First-principles data

Q: What does r²SCAN+rVV10 give for an inhibitor layer of p-toluidine (bound by toluidine → C7H8N* + ½ H2) on bare Cu(111) (1.48 nm² cell) (remark: this method missed its lab check on layers' densities and losses)?
A: The saturation uptake per unit area, until sites run out or further molecules gain over 0.5 eV less than the first is 4.0 molecules per nm².

Task: estimate the ωB97M-V//r²SCAN+rVV10 result for an inhibitor layer of butylamine (bound by BuNH2 + OH* → C4H10N* + H2O) on a-Al₂O₃ (7.2 OH/nm²) (1.11 nm² cell) (remark: r2SCAN+rVV10 missed its lab check on layers' densities and losses; one patch of a glass that a learned potential made; some protons have moved; the full layer is unfavourable at 200 °C and 100 Pa; the slab has a lower form).
Answer: saturation uptake per unit area, until sites run out or further molecules gain over 0.5 eV less than the first 4.5 molecules per nm²

Task: estimate the RPBE//r²SCAN+rVV10 result for an inhibitor layer of pentanenitrile (bound by BuCN → C5H8N* + ½ H2) on bare molybdenum(110) (1.54 nm² cell) (remark: r2SCAN+rVV10 missed its lab check on layers' densities and losses).
Answer: saturation uptake per unit area, until sites run out or further molecules gain over 2.0 eV less than the first 2.6 molecules per nm²

Task: estimate the HSE06-D3(BJ)//r²SCAN+rVV10 result for an inhibitor layer of butylamine (bound by BuNH2 + OH* → C4H10N* + H2O) on a-HfO₂ (6.7 OH/nm²) (1.19 nm² cell) (remark: r2SCAN+rVV10 missed its lab check on layers' densities and losses; one patch of a glass that a learned potential made; the full layer is unfavourable at 200 °C and 100 Pa).
Answer: saturation uptake per unit area, until sites run out or further molecules gain over 0.5 eV less than the first 4.2 molecules per nm²

Task: estimate the HSE06-D3(BJ)//r²SCAN+rVV10 result for an inhibitor layer of (dimethylamino)trimethylsilane (bound by SiMe3(NMe2) + H* → SiC3H9* + C2H7N) on a-SiO₂ (4.1 OH/nm²) (1.45 nm² cell) (remark: r2SCAN+rVV10 missed its lab check on layers' densities and losses; one patch of a glass that a learned potential made; the slab has a lower form).
Answer: saturation uptake per unit area, until sites run out or further molecules gain over 0.5 eV less than the first 2.8 molecules per nm²

Task: estimate the rev-vdW-DF2//r²SCAN+rVV10 result for an inhibitor layer of pivalic acid (bound by tBuCOOH + NH2* → C5H9O2* + NH3) on a-Si₃N₄ with 4.3 NH₂/nm² and 4.3 NH/nm² (1.16 nm² cell) (remark: r2SCAN+rVV10 missed its lab check on layers' densities and losses; one patch of a glass that a learned potential made; the slab has a lower form).
Answer: saturation uptake per unit area, until sites run out or further molecules gain over 0.6 eV less than the first 2.6 molecules per nm²

Q: What does optB88-vdW//r²SCAN+rVV10 give for an inhibitor layer of butylsilane (bound by SiH3(nBu) → SiC4H11* + ½ H2) on pristine (100) surface of TiN (1.78 nm² cell) (remark: r2SCAN+rVV10 missed its lab check on layers' densities and losses; its electronic state is in doubt; the full layer is unfavourable at 200 °C and 100 Pa)?
A: The saturation uptake per unit area, until sites run out or further molecules gain over 0.5 eV less than the first is 5.6 molecules per nm².

Task: estimate the optB88-vdW//r²SCAN+rVV10 result for an inhibitor layer of 1,3-dimethylimidazol-2-ylidene (bound by IMe → C5H7N2* + ½ H2) on bare tungsten(110) (1.48 nm² cell) (remark: r2SCAN+rVV10 missed its lab check on layers' densities and losses; the full layer is bonded otherwise than a lone molecule).
Answer: saturation uptake per unit area, until sites run out or further molecules gain over 2.0 eV less than the first 4.0 molecules per nm²

Q: What does RPBE//r²SCAN+rVV10 give for an inhibitor layer of methanesulfonic acid (bound by MeSO3H → CH3SO3* + ½ H2) on bare Ru(0001) (1.57 nm² cell) (remark: r2SCAN+rVV10 missed its lab check on layers' densities and losses)?
A: The saturation uptake per unit area, until sites run out or further molecules gain over 1.4 eV less than the first is 4.4 molecules per nm².